[HSE06] ordered In0.375Ga0.5Al0.125As (Pm), +2% biaxial strain parallel to (010): computed VBM–CBM gap = 0.41 eV
[HSE06] Ba3ZrTi2O9 (Pmm2), +1% biaxial strain parallel to (010): computed VBM–CBM gap = 3.60 eV
[r2SCAN+rVV10] Pd6SbTe2 (I4mm), -1% biaxial strain parallel to (001): mean atomic volume = 18.7 Å³ per atom
[PBEsol] Cs2PoI6 (Fm-3m), +1.5% biaxial strain parallel to (110) (remark: without LO-TO splitting): highest-frequency Γ mode without LO–TO splitting = 142 cm⁻¹